Calculated properties

With G0W0 with the Bethe-Salpeter equation (from r2SCAN), we obtain for perovskite calcium metastannate (remark: estimated for the indirect exciton, with the direct one at 4.67 eV) a calculated optical band gap (G0W0-BSE) of 4.55 eV. Measurements on it find a band gap of 4.4 eV (orthorhombic perovskite).

Calculations on CaIn2Se4 [R-3m] with G0W0 with the Wannier-Mott model (from r2SCAN) (remark: with the binding by the Wannier-Mott model) yield a calculated optical band gap (G0W0-BSE) of 1.38 eV and a lowest direct excitonic transition energy from G₀W₀ and the Bethe–Salpeter equation of 1.38 eV.

Calculations on monoclinic Hf3Sn5O16 [C2] with G0W0 with the Bethe-Salpeter equation (from r2SCAN) yield a calculated optical band gap (G0W0-BSE) of 4.83 eV, a lowest direct excitonic transition energy from G₀W₀ and the Bethe–Salpeter equation of 4.90 eV and a calculated exciton binding energy included in the optical gap of 0.28 eV.

Calculations on monoclinic PdSe2O5 [C2/c] with G0W0 with the Bethe-Salpeter equation (from r2SCAN) yield a calculated optical band gap (G0W0-BSE) of 1.84 eV, a lowest direct excitonic transition energy from G₀W₀ and the Bethe–Salpeter equation of 1.84 eV and a calculated exciton binding energy included in the optical gap of 1.13 eV.